First-principles data

With r2SCAN-L, we obtain for As4Te3S3 (Cm) (remark: doubtful: it includes the strain energy of another functional's geometry) an E_f of -0.03 eV per atom.
Calculations on Mn3Co5 (Pmm2) (ε_biax = +3% in the (001) plane) with MEAM (force field) yield a strain energy E_s of 15.92 meV atom⁻¹ and a direction-averaged in-plane stress σ_ip (positive for tension) of 7.240 GPa.